First-principles data

* CuV13Mo14O77 (space group R3): r2SCAN+rVV10 density 3.84 g/cm³, energy above competing phases 130 meV/atom, cohesive energy 5.63 eV/atom
* cinnabar-type HgSe: HSE06 calculated band gap 1.8 eV [observed: HgSe (F-43m): band gap 0.0 eV (zero-gap material)]
* BaCu2TiS4 (space group P21/c): HSE06 calculated band gap 2.4 eV
* Zr2Co3Ga (space group P63/mmc), (20-21) surface, no spin: PBEsol surface energy 2.4 J/m²